Calculated properties

VMoI6 [P42/m]
functional: r²SCAN+U+rVV10
density: 4.95 g/cm³

tetragonal SiS2 [I-42d, No. 122]
functional: vdW-DF-cx
density: 2.38 g/cm³
observed: SiS2 (Ibam): density 2.02 g/cm³ (298 K)

AuSbO4 [C2/c, No. 15]
functional: r2SCAN meta-GGA
density: 8.06 g/cm³
cohesive energy: 3.74 eV/atom

Cu2CoBa2N2 [Cmce, No. 64]
functional: GGA-PBEsol
density: 6.03 g/cm³
energy above competing phases: 124 meV/atom
states at Fermi level: 0.48 per eV per atom

Mg3SnP2Se2 [P1]
functional: r²SCAN+rVV10
density: 3.36 g/cm³
energy above competing phases: 25 meV/atom
cohesive energy: 3.59 eV/atom

Zr4C3 [C2/m, No. 12]
functional: r2SCAN meta-GGA
density: 6.34 g/cm³
energy above competing phases: 5 meV/atom
cohesive energy: 7.44 eV/atom
states at Fermi level: 0.33 per eV per atom

NiSO3·5H2O [P1, No. 1]
functional: r²SCAN+rVV10
density: 2.35 g/cm³
energy above competing phases: 45 meV/atom
cohesive energy: 3.82 eV/atom

Ni3CuGaGe3 [Pm]
functional: r²SCAN+rVV10
density: 8.15 g/cm³
cohesive energy: 4.46 eV/atom
states at Fermi level: 0.287 per eV per atom

NbScMg2O6 [R3, No. 146]
functional: r2SCAN meta-GGA
density: 4.26 g/cm³
energy above competing phases: 21 meV/atom
cohesive energy: 6.29 eV/atom

NiTcO3 [R3c]
functional: r²SCAN+U
density: 6.51 g/cm³

Mg2Cd3S5 [Imm2]
functional: r²SCAN+rVV10
density: 3.78 g/cm³
energy above competing phases: 25 meV/atom
cohesive energy: 3.43 eV/atom

Rh3TaGe3 [P1, No. 1]
functional: r2SCAN meta-GGA
density: 10.33 g/cm³
energy above competing phases: 126 meV/atom
cohesive energy: 5.59 eV/atom
states at Fermi level: 0.24 per eV per atom

SnSc2SiSe6 [P-1, No. 2]
functional: r²SCAN+rVV10
density: 4.35 g/cm³
energy above competing phases: 16 meV/atom
cohesive energy: 4.51 eV/atom

SnZrSiO6 [C2/m, No. 12]
functional: r²SCAN+rVV10
density: 5.50 g/cm³
energy above competing phases: 40 meV/atom
cohesive energy: 6.41 eV/atom

Rh2Si2Se [P-4m2, No. 115], non-spin-polarized
functional: r²SCAN+rVV10
density: 6.44 g/cm³
cohesive energy: 5.33 eV/atom
states at Fermi level: 0.275 per eV per atom

CuIrHf2 [Fm-3m, No. 225]
functional: r2SCAN meta-GGA
density: 14.84 g/cm³
energy above competing phases: 61 meV/atom
cohesive energy: 6.54 eV/atom
states at Fermi level: 0.65 per eV per atom

Ga3InSb4 [P-43m, No. 215]
functional: r²SCAN+rVV10
density: 5.62 g/cm³
energy above competing phases: 14 meV/atom
cohesive energy: 3.06 eV/atom

HfThLiN3 [Pnma, No. 62], non-spin-polarized
functional: r2SCAN meta-GGA
density: 10.39 g/cm³
cohesive energy: 6.31 eV/atom

Ru3H [P6322]
functional: r2SCAN meta-GGA
density: 11.84 g/cm³
energy above competing phases: 81 meV/atom
cohesive energy: 5.23 eV/atom
states at Fermi level: 0.61 per eV per atom

Co2La3C3 [P2_1/c, No. 14]
functional: r2SCAN meta-GGA
density: 6.44 g/cm³
energy above competing phases: 14 meV/atom
cohesive energy: 5.75 eV/atom
states at Fermi level: 0.46 per eV per atom

VCuO2 [C2/m, No. 12]
functional: r²SCAN+U
density: 5.38 g/cm³

TaSbS4 [C2/m, No. 12]
functional: r²SCAN+rVV10
density: 5.24 g/cm³
cohesive energy: 4.66 eV/atom

Al24MnTi7 [P4/mmm, No. 123]
functional: r2SCAN meta-GGA
density: 3.47 g/cm³
energy above competing phases: 18 meV/atom
cohesive energy: 4.22 eV/atom
states at Fermi level: 0.40 per eV per atom

Ge2TeS6 [C2, No. 5]
functional: r²SCAN+rVV10
density: 3.44 g/cm³
energy above competing phases: 29 meV/atom
cohesive energy: 3.47 eV/atom

Nb2ZrN2 [P6_3/mmc, No. 194]
functional: GGA-PBEsol
density: 7.96 g/cm³
energy above competing phases: 129 meV/atom
states at Fermi level: 0.34 per eV per atom

Be2VMg [P2/m, No. 10]
functional: r2SCAN meta-GGA
density: 2.96 g/cm³
energy above competing phases: 239 meV/atom
cohesive energy: 3.44 eV/atom
states at Fermi level: 0.29 per eV per atom

WIrO5 [P2_1/c, No. 14]
functional: r²SCAN+rVV10
density: 9.77 g/cm³
energy above competing phases: 95 meV/atom
cohesive energy: 5.98 eV/atom
states at Fermi level: 0.16 per eV per atom

HfCoS3 [P2_1/m, No. 11]
functional: r²SCAN+rVV10
density: 5.31 g/cm³
energy above competing phases: 83 meV/atom
cohesive energy: 5.38 eV/atom

AgRu2Ge [P2_1, No. 4]
functional: r2SCAN meta-GGA
density: 10.62 g/cm³
energy above competing phases: 79 meV/atom
cohesive energy: 4.89 eV/atom
states at Fermi level: 0.53 per eV per atom

Nb2TiO6 [P321, No. 150]
functional: r2SCAN meta-GGA
density: 5.42 g/cm³
energy above competing phases: 49 meV/atom
cohesive energy: 6.77 eV/atom
states at Fermi level: 0.40 per eV per atom

NbSiSb [P4/nmm], no spin
functional: r²SCAN+rVV10
density: 7.41 g/cm³
cohesive energy: 5.29 eV/atom
states at Fermi level: 0.155 per eV per atom

IrNi2Cr [P4_2/mmc, No. 131]
functional: r2SCAN meta-GGA
density: 12.55 g/cm³
energy above competing phases: 42 meV/atom
cohesive energy: 5.06 eV/atom
states at Fermi level: 0.84 per eV per atom